Compound	Case	Theory	Remark	E_c,int from the path's maximum slope, forward direction [MV/cm]	Intrinsic coercive field from the maximum slope of the switching path, backward [MV/cm]
hexagonal wurtzite GaN containing scandium on 41.7% of cation sites, arranged as whole columns along [0001]	unstressed, Ga28Sc20N48 simulation cell, collective (uniform) polarization switching through a layered hexagonal intermediate structure	r2SCAN+rVV10	this method missed its lab check; real films switch at far lower fields	16.9	16.9
polar orthorhombic (Pca21) ZrO2 with Ce on 3.12% of the cation sites	stress-free, one quasi-random Zr31CeO64 cell, uniform polarization reversal through the tetragonal structure	PBEsol	the same calculation in r2SCAN+rVV10 missed its lab check; real films switch at far lower fields	9.6	9.6
ZrO2:Sr (Pca2₁, Sr on 6.25% of cation sites, 3.12% of O sites vacant for charge balance), dopants filling adjacent (010) cation planes in turn	polarization flipped uniformly in a stress-free Zr30Sr2O62 cell, Pbcm route with oxygen moving to the other side of the cation planes	r2SCAN	the same calculation in r2SCAN+rVV10 missed its lab check; real films switch at far lower fields	18.0	18.0
polar Pca2₁ phase of Hf0.5Zr0.5O2 with 6.25 cat.% Sc and compensating vacancies on 1.56% of O sites	uniform cation-plane-crossing switching path through Pbcm (oxygen crosses), (001) film, ε_biax = 0%, one quasirandom Hf15Zr15Sc2O63 cell	LDA	the same calculation in r2SCAN+rVV10 missed its lab check; real films switch at far lower fields	18.2	17.7